## monoclinic HfO₂ [P2₁/c, monoclinic], complex formed by the H interstitial and the H interstitial (Hᵢ–Hᵢ), total spin moment of 1 μB in the -1 charge state and 0 μB in the -2 charge state, with a metastable structure in the -1 charge state
DFT-r2SCAN results
remark: one charge is never the lowest (negative U); it has rearranged away from the named sites; the pair isn't bound at some charges; such values missed their lab check
relaxation energy (charge -1, from the geometry of charge -2): 1.27 eV
Huang Rhys factor (charge -1, from the geometry of charge -2): 38
effective phonon energy (charge -1, along the -1/-2 configuration coordinate): 28 meV
relaxation energy (charge -2, from the geometry of charge -1): 1.91 eV
Huang Rhys factor (charge -2, from the geometry of charge -1): 47
effective phonon energy (charge -2, along the -1/-2 configuration coordinate): 37 meV